When amorphous Hf74Ti26 oxide is calculated with r2SCAN+rVV10 (remark: a learned potential made the glass), the density is 8.187 g/cm³, the Young's modulus is 142 GPa, the mean coordination of the cations is 6.31, the mean bond length is 2.070 Å and the formation energy is -3.62 eV/atom.